1. Ti₇Cu₃Al₄ in P4mm, Nb_Ti defect (site 3 of 7), 7.14% Nb: r²SCAN lattice parameter a 2.802 Å, c-axis lattice parameter 27.13 Å, mean dopant–neighbour distance over the 12 closest atoms 2.752 Å, relative change in volume per atom 0.360 %
2. Mn3SnGe2 in P6/mmm: r²SCAN lattice parameter a 5.278 Å, c-axis lattice parameter 4.022 Å
3. ordered Mg₀.₂₅Zn₀.₇₅O in P2₁/m: r²SCAN lattice parameter a 5.203 Å, b-axis length 3.009 Å, c-axis lattice parameter 9.974 Å
4. Hf₂Sn in I4/mcm: r²SCAN lattice parameter a 6.873 Å, c-axis lattice parameter 5.585 Å, ρ_calc 11.98 g/cm3, mean nearest-neighbour (NN) spacing 2.866 Å, minimum distance between any two atoms 2.792 Å
5. α-cristobalite GeO2 in P41212, Ir substituting for Ge, 1 in 8: r²SCAN lattice parameter a 5.038 Å, c-axis lattice parameter 7.583 Å, mean dopant–neighbour distance over the 4 closest atoms 1.895 Å, relative change in volume per atom 6.132 %
6. LiCuAl₂Se₄ in I4̄: r²SCAN lattice parameter a 5.694 Å, c-axis lattice parameter 10.98 Å
7. SrAlNbO5 in C2/c: HSE06 lattice parameter a 6.894 Å, b-axis length 9.112 Å, c-axis lattice parameter 7.438 Å, ρ_calc 4.500 g/cm3, mean nearest-neighbour (NN) spacing 1.898 Å, ∠(a, c) of the conventional cell 114.8 degrees
8. CsKSiH₆ in F4̄3m, Sb_Si defect, 1 in 8: r²SCAN lattice parameter a 8.306 Å, mean dopant–neighbour distance over the 6 closest atoms 1.884 Å, relative change in volume per atom 2.973 %
9. Hg3S2F2 in I213, O substituting for F, 25% O: r²SCAN lattice parameter a 8.177 Å, relative change in volume per atom -0.340 %
10. Ta₂Nb₂RuCo₇ in C2/m, Zn_Co defect (site 3 of 4), 1 in 21: GGA-PBEsol lattice parameter a 8.286 Å, b-axis length 4.740 Å, c-axis lattice parameter 8.220 Å, mean dopant–neighbour distance over the 6 closest atoms 2.401 Å, relative change in volume per atom 0.678 %
11. MoIr₂Rh in Cmcm, Ni_Rh defect, 1 in 8: r²SCAN lattice parameter a 5.487 Å, b-axis length 9.463 Å, c-axis lattice parameter 4.367 Å, mean dopant–neighbour distance over the 12 closest atoms 2.698 Å, relative change in volume per atom -0.555 %
12. MoPtPdNi in P4mm: r²SCAN lattice parameter a 2.722 Å, c-axis lattice parameter 7.544 Å, ρ_calc 13.55 g/cm3, mean nearest-neighbour (NN) spacing 2.617 Å, minimum distance between any two atoms 2.557 Å